Q: What does DD-RSH-CAM give for a S dopant on a Te site (S_{Te}) in BiSbTe3 in P2/m (ordered alloy, Wyckoff 2n, coordinated by 1 Sb and 2 Bi at an average distance of 3.04 Å)?
A: The dNN(S–Sb) at q = 0 is 2.60 angstrom and the Δr(S) from the lattice site, q = 0 is 0.49 angstrom.